According to r2SCAN+rVV10 on rescaled rev-vdW-DF2 geometries, substitutional Al at the Mo site 4.1 Å below the Si-terminated Mo3Si(110) surface (remark: the same calculation in rev-vdW-DF2 missed its lab check on pure metals) has an energy to replace one molybdenum atom with aluminum using the elemental solids as reservoirs of 0.73 eV.
According to BEEF-vdW on rescaled rev-vdW-DF2 geometries, Al-doped stepped Ir(211) (one substitutional dopant in the top plane) (remark: the same calculation in rev-vdW-DF2 missed its lab check on pure metals) has an energy to replace one iridium atom with aluminum using the elemental solids as reservoirs of -2.08 eV and an E_segr from a like site at 4.6 Å depth to this site (negative if exothermic) of -0.76 eV.
According to rev-vdW-DF2, Al substituting for one Si atom at a depth of 0.5 Å in Si/Ti-terminated C54-TiSi2(131) (unit cell with a < b < c) (remark: this method missed its lab check on pure metals) has an energy to replace one silicon atom with aluminum using the elemental solids as reservoirs of 0.08 eV and an E_segr from a like site at 4.6 Å depth to this site (negative if exothermic) of -0.32 eV.
According to rev-vdW-DF2, substitutional Mn at a site 2.1 Å below the Ru(0001) surface (remark: this method missed its lab check on pure metals) has a substitutional formation energy referenced to a free Mn atom and solid Ru of -4.09 eV and an E_segr from a like site at 4.2 Å depth to this site (negative if exothermic) of -0.24 eV.
At the rev-vdW-DF2 level, substitutional P at a site 1.5 Å below the W(100) surface (remark: this method missed its lab check on pure metals) shows an E_form(P_W) with respect to PH3(g) − 3/2 H2(g) and solid W of 0.20 eV and an E_segr from a like site at 4.6 Å depth to this site (negative if exothermic) of -1.20 eV.
At the RPBE on rescaled rev-vdW-DF2 geometries level, I substituting for one Si atom at a depth of 4.1 Å in Si-terminated NbSi2(10-12) (remark: the same calculation in rev-vdW-DF2 missed its lab check on pure metals) shows a substitution energy of I for Si (I referenced to gas-phase HI minus ½ H2, Si to solid Si) of 3.70 eV.
At the r2SCAN+rVV10 on rescaled rev-vdW-DF2 geometries level, substitutional Br at a site 4.0 Å below the Rh(110) surface (remark: the same calculation in rev-vdW-DF2 missed its lab check on pure metals) shows a substitution energy of Br for Rh (Br referenced to gas-phase HBr minus ½ H2, Rh to solid Rh) of 3.21 eV and an E_segr from a like site at 5.2 Å depth to this site (negative if exothermic) of -0.05 eV.
According to RPBE on r2SCAN geometries, Mg_Ti in a-Ti42Si8N50 (arithmetic mean over sites) (remark: not checked against measurements; a learned potential made the glass) has a substitution energy with bulk Mg and bulk Ti as reference states of 1.10 eV.